First-principles data

Within r2SCAN+D3(BJ), solid hydrogen peroxide (HO) is found to have a computed band gap of 5.45 eV.

Within mBEEF, Hf2GaSb3 (space group P-4m2) is found to have a computed band gap of 0.00 eV.

Cd2HgZnSe4 (space group Cm) (+1.6% biaxial strain in the (001) plane, other dimensions held) was studied in B3PW91, where its computed band gap equals 1.27 eV.

rocksalt InP (-1% (110) biaxial strain) was studied in DFT-HSE06, where its computed band gap equals 0.00 eV. In experiments on unstrained InP (phase not stated), the band gap is 1.42 eV (direct, extrapolated to 0 K (Varshni fit)).

NaZnSb (space group P63/mmc) was studied in DFT-HSE06, where its computed band gap equals 1.55 eV.

Sn2TeSe4S2 (space group C2) was studied in mBEEF, where its computed band gap equals 0.76 eV.

Hf2SnSb3 (space group P-4m2) (+1.5% (100) biaxial strain) was studied in N12, where its computed band gap equals 0.00 eV.

ordered Ga0.5Al0.5N (space group R3m) (+1% (0001) biaxial strain) was studied in DFT-r2SCAN, where its computed band gap equals 3.11 eV.

PdRuGe (space group P63/mmc) was studied in HISS, where its computed band gap equals 0.00 eV.

Within M11, K2HgSiSe4 (space group I-42m) (ε_[001] = +2.4%, uniaxial) is found to have a computed band gap of 6.79 eV.

Within mBEEF, MgCd5S4Te2 (space group Cm) is found to have a computed band gap of 1.43 eV.

Within AM05, NaCl-type SrO is found to have a computed band gap of 3.23 eV. When it is measured, the band gap is 6.0 eV (NaCl type, approximate).